Formula, Symmetry, Functional, Remark, E_f [eV/atom]
B4CoFe4Ni3, Amm2, r2SCAN, doubtful: it includes the strain energy of another functional's geometry, -0.22
U2W, I4/mmm, PBEsol, -, 0.23
Al4Mo3N4Ti5, P3m1, PET-OMat-S (machine-learned potential), -, -0.90
La2Co2O5, C2/c, r2SCAN, -, -2.52
Au3Sc3SnZn2, Amm2, AM05, doubtful: it includes the strain energy of another functional's geometry, -0.67
ZrNbCAs, P-3m1, optB88-vdW, doubtful: it includes the strain energy of another functional's geometry, -0.90
Co4Zn, I4/m, MACE-MPA-0 (machine-learned potential), -, 0.03
As4Be2GeSi, I-4, OFR2, -, -0.23